PBEsol predicts that adsorbed atomic F on the (111) surface of Cu (space group Fm-3m) (unreconstructed, with the B step (close-packed, with a triangular microfacet), on the vicinal (332) surface with terraces 11.7 Å wide, one F per 7.6 Å of step, with F in the terrace's middle, bonded to 1 Cu of the terrace) (remark: not checked against measurements; on a coarse k-mesh; may be a saddle) has an E − E(most stable mid-terrace site) of 0.52 eV.
HSE06 gives V<sub>N</sub>-mediated C<sub>N</sub> diffusion in wurtzite aluminum nitride (space group #186) (path: the lowest for long-range travel within one plane, charge 0) (remark: not checked against measurements) a migration barrier of 5.06 eV.
ωB97X-D3(BJ) gives gaseous MoBr2(CO)⁺ (quartet, cation of: dibromo(carbonyl)molybdenum) a ZPE of 0.260 eV, a harmonic frequency of the softest vibrational mode of 55 cm^-1 and a harmonic wavenumber of the highest-frequency mode of 2300 cm^-1.
HSE06 predicts that NiLu (space group #62) (r2SCAN structure, axes b < c < a) has a (ρ₀λ)_a, constant mean free path of 12.4 ×10⁻¹⁶ Ω m², a (ρ₀λ)_b, constant mean free path of 9.96 ×10⁻¹⁶ Ω m², a (ρ₀λ)_c, constant mean free path of 24.3 ×10⁻¹⁶ Ω m² and a ρ·λ (constant-MFP model, with ρ taken as 3/Tr σ) of 13.5 ×10⁻¹⁶ Ω m².